DFT results

fluorite-type LaH2 in Fm-3m, (110) surface, 9.9 Å film / LDA / average DOS within approximately ±0.2 eV of the Fermi level 0.330 states/eV per atom
Ta2Se in P4/nmm / LDA+SOC / average DOS within approximately ±0.2 eV of the Fermi level 0.619 states/eV per atom
TiSSe in P3m1, nanosheet, 4-layer / vdW-DF2 / average DOS within approximately ±0.2 eV of the Fermi level 0.220 states/eV per atom
(0 1 0)-oriented Fe3CoNi2 surface in C2/m, d_slab = 5.4 Å / PBEsol / average DOS within approximately ±0.2 eV of the Fermi level 1.132 states/eV per atom / spin polarization around the Fermi energy -68.28 % / maximum local spin moment 2.982 μ_B
(0 1 0)-oriented Co2AgCu surface in Cm, d_slab = 3.9 Å / PBEsol / average DOS within approximately ±0.2 eV of the Fermi level 1.042 states/eV per atom / spin polarization around the Fermi energy -73.48 % / maximum local spin moment 1.835 μ_B
Si4C3Ge in Cm / PBEsol / average DOS within approximately ±0.2 eV of the Fermi level 0.150 states/eV per atom
(1 0 0)-oriented Zr6CN5 surface in C2/m, d_slab = 4.9 Å / optB86b-vdW (remark: doubtful: the k-mesh, or the interpolation on it, may be too coarse) / average DOS within approximately ±0.2 eV of the Fermi level 0.518 states/eV per atom
(0 1 0)-oriented ordered Zr0.5Ti0.5Si surface in P2_1/m, d_slab = 3.7 Å / LDA / average DOS within approximately ±0.2 eV of the Fermi level 0.727 states/eV per atom
Mn3Ir in P63/mmc / PBE / average DOS within approximately ±0.2 eV of the Fermi level 1.071 states/eV per atom
(1 0 0)-oriented SnBi surface in I-4m2, d_slab = 15.5 Å / PBEsol / average DOS within approximately ±0.2 eV of the Fermi level 0.510 states/eV per atom
ZrMo3Se3Te5 in Pm, sheet, 1 layer / r2SCAN+rVV10 / average DOS within approximately ±0.2 eV of the Fermi level 0.454 states/eV per atom
CeNi2B2C in I4/mmm / PBEsol / average DOS within approximately ±0.2 eV of the Fermi level 0.976 states/eV per atom